{"formula": "silicon", "sg": "No. 227", "case": "ordered Ti-for-Si substitution (1 per 16 Si sites), neutral Si15Ti cell of symmetry F-43m, in shear on (111) along [11-2], other stresses relaxed", "xc": "DFT (r2SCAN)", "remark": "the structure may change to another form before the highest stress", "d(Si–Si) (most elongated Si–Si bond, shear strain γ = 28%) [Å]": 2.520}
{"formula": "CoSi2", "sg": "Fm-3m", "case": "fluorite-type structure, in compression along [100], other stresses relaxed", "xc": "DFT (r2SCAN)", "length of the most stretched Si–Si bond at 10% compressive strain [Å]": 2.759, "length of the most stretched Si–Si bond at 12% compressive strain [Å]": 2.780}
{"formula": "molybdenum disilicide", "sg": "No. 139", "case": "C11b structure, under a constant hydrostatic tension of 2 GPa, in tension along [100], other stresses relaxed, stress and strain counted from the hydrostatic state", "xc": "DFT (r2SCAN)", "bond length d of the most stretched Si–Si pair at a tensile strain of 0% [Å]": 2.638, "bond length d of the most stretched Si–Si pair at a tensile strain of 1% [Å]": 2.645, "bond length d of the most stretched Si–Si pair at a tensile strain of 2.5% [Å]": 2.656, "bond length d of the most stretched Si–Si pair at a tensile strain of 5% [Å]": 2.676, "bond length d of the most stretched Si–Si pair at a tensile strain of 7.5% [Å]": 2.697, "bond length d of the most stretched Si–Si pair at a tensile strain of 10% [Å]": 2.719}